First-principles data

Calculations on ordered Hf$_{0.5}$Zr$_{2}$Ti$_{0.5}$Si$_{2}$ [P4/m] with r2SCAN yield a number of 3p electrons per silicon atom in filled states of 3.0 and an occupied Si 3p band center relative to the Fermi level of -3.07 eV.

Calculations on FePdCu [P2$_{1}$/m] with r2SCAN yield a number of 3d electrons per iron atom in filled states of 6.6, an occupied Fe 3d band center relative to the Fermi level of -3.14 eV, a number of 4d electrons per palladium atom in filled states of 9.4, an occupied Pd 4d band center relative to the Fermi level of -3.45 eV, a number of 3d electrons per copper atom in filled states of 9.7 and an occupied Cu 3d band center relative to the Fermi level of -2.85 eV.